Calculated properties

## trigonal Zr3Ti2S7Se3 (No. 156)
rev-vdW-DF2 results
average DOS within approximately ±0.4 eV of the Fermi level: 0.269 states/eV per atom

## hexagonal K2ZrF6 (potassium hexafluorozirconate) (No. 189)
PET-OMat-S (machine-learned potential) results
bulk modulus K: 49 GPa

## monoclinic In2Ga3P4As (No. 8), [100] axis strained uniaxially by +1%
DFT-PBEsol results
volume per atom: 22.7 Å^3/atom

## orthorhombic HfTi2Pt (No. 40)
DFT-r2SCAN results
D_calc: 11.40 g/cm³
average nearest-neighbor distance ⟨d_NN⟩: 2.640 Å
lattice parameter a: 5.107 Å
unit-cell parameter b: 7.330 Å
c-axis lattice parameter: 7.303 Å
average of the 14 shortest interatomic distances from the Hf site: 2.999 Å

## CaHgGe (P63mc)
SCAN results
optical reflectance for 589 nm light: 61.96 %
refractive index at a wavelength of 589 nm: 4.907
extinction coefficient k at 589 nm: 4.087
refractive index at a wavelength of 193 nm: 0.952
extinction coefficient k at 193 nm: 1.853

## Cu2SiSe3 (Cmc21)
PET-OMAD-S (machine-learned potential) results
volume per atom: 20.3 Å^3/atom

## orthorhombic SrCa2Sn4 (No. 71)
DFT-r2SCAN results
frequency of the lowest Γ-point optical mode (negative values denote imaginary frequencies): 31.20 cm⁻¹

## orthorhombic Ru3Ni (No. 44)
SevenNet-0 (machine-learned potential) results
frequency of the lowest Γ-point optical mode (negative values denote imaginary frequencies): 59.75 cm⁻¹

## orthorhombic YZn4In (No. 65)
DFT-PBEsol results
formation energy per atom: -0.26 eV per atom

## C16H6S6 (C2/c), at 2 GPa
optB86b-vdW results
theoretical energy band gap: 1.23 eV

## cubic LuAgCuAl (No. 216)
PET-OMat-S (machine-learned potential) results
frequency of the lowest Γ-point optical mode (negative values denote imaginary frequencies): 97.70 cm⁻¹

## orthorhombic In2W3O12 (indium tungstate) (No. 60), ε_biax = -1.5% in the (001) plane
DFT-r2SCAN results
theoretical energy band gap: 5.09 eV